Computed values

Task: estimate the r²SCAN result for an indium dopant on a zirconium site in monoclinic zirconium oxide (P2<sub>1</sub>/c) (q = -1).
Answer: In–O distance (7th nearest O atom) 2.39 angstrom and spring constant along the line from indium to the 7th closest oxygen atom -0.1 eV/Å²

Q: What does r²SCAN give for an indium dopant on a beryllium site in wurtzite beryllia (q = -1)?
A: The shortest In–O distance around In (×3) is 2.14 angstrom, the harmonic indium–oxygen stretch constant for the 3 closest oxygen atoms is 9.6 eV/Å², the In–O distance (4th nearest O atom) is 2.33 angstrom and the spring constant along the line from indium to the 4th closest oxygen atom is 4.9 eV/Å².